Simulation summary

Within HSE06@PBE, a film with its surfaces parallel to the (100) planes of ZrO$_{2}$ (thickness ≈ 8 Å) is found to have an electron affinity (EA) of 3.05 eV.
Within HSE06@PBE, a sheet of PbBr2 (space group Cmce) (1 layer) is found to have a calculated minimum direct band gap of 4.030 eV. As measured, bulk PbBr2 (Pnma) has a band gap of 4.23 eV (from exciton spectrum).
A two-dimensional structure of Sb$_{3}$GaSe$_{4}$Te$_{2}$ (space group Cm, No. 8) (1 ML) was studied in DFT (LDA) (remark: doubtful), where its VBM depth below vacuum equals 4.82 eV.
the Ti$_{2}$VC$_{3}$ (001) surface (space group Immm, No. 71) (t$_{film}$ = 9.0 Å) was studied in DFT-PBEsol, where its calculated band gap equals 0.00 eV.